DFT results

| Compound | Symmetry | Method | Magnetic moment [μ_B/atom] |
|---|---|---|---|
| KHf2SbS6 | C2/m | r2SCAN+rVV10 | 0.00 |
| Na7C8S3 | Pmm2 | r²SCAN | 0.00 |